Si diffusion along the coincidence interface of Cu(111) with Si-terminated 3C-SiC(111) (matched at 13:9 surface cells, rotated by 13.9°, SiC strained by -1.4% and -1.4%) was studied in r2SCAN meta-GGA (remark: this method missed its lab check; an idealized interface; may depend on the cell's width), where its Si interstitial/interstitialcy migration energy, [-101] direction equals 0.94 eV and its Si interstitial/interstitialcy migration energy, [1-21] direction equals 0.94 eV. Within RPBE, Si diffusion along the Al(111)/Ti-terminated TiN(111) coincidence interface (coincidence-site match of 13:12 surface cells, θ = 16.1°, TiN strain -1.7%, -1.7%) (remark: the same calculation in r2SCAN missed its lab check; an idealized interface; may depend on the cell's width) is found to have a Si interstitial/interstitialcy migration energy, [-101] direction of 0.59 eV and a Si interstitial/interstitialcy migration energy, [1-21] direction of 0.59 eV.